Q: What does optB88-vdW//rev-vdW-DF2 give for the reaction CH3CHCHC(CH3)O* → CH3CCHC(CH3)O* + H* on Al/Sc-terminated Al3Sc(111) (remark: not checked against measurements)?
A: The energy of reaction with all species adsorbed separately is -0.18 eV.

Q: What does r2SCAN+rVV10 give for the reaction H* + H* → H2(g) (recombinative desorption) at an adatom and the nearest rest atom (Si-H and Si-H) on otherwise clean Si(111)-2×2 with adatoms (1.54 nm² cell) (remark: not checked against measurements)?
A: The net reaction energy to the desorbed, separated products is 1.70 eV, the reaction energy to the adsorbed products, before desorption is 1.67 eV and the desorption energy of the gaseous product is 0.03 eV.

Task: estimate the optB88-vdW//rev-vdW-DF2 result for HF(a) + O(a) → OH(a) + F(a) on Mo(111) (remark: not checked against measurements).
Answer: energy of reaction with all species adsorbed separately -1.00 eV

Q: What does ωB97M-V//r2SCAN+rVV10 give for the reaction N-H* + Ru(EtCp)2 → N-Ru(EtCp)* + EtCpH (Ru(EtCp)2 = bis(ethylcyclopentadienyl)ruthenium) at a full inhibitor layer of butylamine (bound by BuNH2 → C4H11N*; 1.7 per nm²), less one molecule per cell, on amorphous Si3N4 surface with 4.3 NH2 nm⁻² and 4.3 NH nm⁻² (1.16 nm² cell) (remark: not checked against measurements; its edge-sharing tetrahedra may be unusually reactive; one patch of a glass that a learned potential made; the separated products may be too high; the slab has a lower form)?
A: The reaction energy from the separated reactants to the separated products is 1.63 eV.

Q: What does ωB97M-V//r2SCAN+rVV10 give for the reaction C7H18NO2Si* + H* → C3H9N + C4H10O2Si* at a full inhibitor layer of (3-aminopropyl)triethoxysilane (bound by APTES + H* → SiC7H18NO2* + C2H6O; 1.4 per nm²) on amorphous SiO2 with 4.1 OH per nm² (1.45 nm² cell) (remark: r2SCAN+rVV10 missed its lab check on layers' densities and losses; one patch of a glass that a learned potential made; the slab has a lower form)?
A: The energy of reaction to the adsorbed products is 0.66 eV, the ΔE_r (gaseous product desorbed) is 1.26 eV and the desorption energy of the gaseous by-product is 0.61 eV.

Q: What does rev-vdW-DF2 give for the surface reaction SiI2_ad → SiI_ad + I_ad on Si-precovered, Si-terminated C54-TiSi2(111) (17.6 Si_ad nm⁻²) (1.36 nm² cell) (remark: not checked against measurements; the surface itself rearranges; the layer rearranges into a lower form than its reference; the layer has a lower arrangement that the search missed; the search may have missed a lower arrangement of the layer)?
A: The energy of reaction with all species adsorbed separately is -0.51 eV.

Task: estimate the optB88-vdW//rev-vdW-DF2 result for the reaction SiI2* → SiI* + I* on Si-terminated tetragonal WSi2(112) (remark: not checked against measurements; a pose with a barely broken bond is lower).
Answer: energy of reaction with all species adsorbed separately -0.32 eV

Q: What does r2SCAN+rVV10 give for the reaction benzotriazole → C6H4N3* + H* (by N-H scission, with the H going to the surface's N) on TiN (100), bare (1.16 nm² cell) (remark: not checked against measurements)?
A: The E(adsorbed products) − E(separated reactants) is -1.62 eV.

Task: estimate the optB88-vdW//rev-vdW-DF2 result for CH3C(CH)O(ads) → CH3CO(ads) + CH(ads) on Ir(111) (remark: not checked against measurements).
Answer: energy of reaction with all species adsorbed separately -0.45 eV

Task: estimate the optB88-vdW//rev-vdW-DF2 result for the bond scission of adsorbed CH2C(CH)C(CH2)O that gives CH2C(C)C(CH2)O* and H* on ruthenium (10-11) (remark: not checked against measurements).
Answer: energy of reaction with all species adsorbed separately -0.36 eV

Task: estimate the optB88-vdW//rev-vdW-DF2 result for the reaction SiHOC(CH3)(CHC(CH3)(O))* → SiOC(CH3)(CHC(CH3)(O))* + H* on Co(0001) (remark: not checked against measurements).
Answer: energy of reaction with all species adsorbed separately -0.03 eV

Q: What does optB88-vdW//r2SCAN+rVV10 give for the reaction MoO2Cl2 → MoO2Cl* + Cl* at a full inhibitor layer of butanethiol (bound by BuSH → C4H9* + S* + ½ H2; 2.7 per nm²) on clean W(110) (1.48 nm² cell) (remark: not checked against measurements; the inhibitors move aside, over an unknown barrier)?
A: The E(adsorbed products) − E(separated reactants) is -2.22 eV.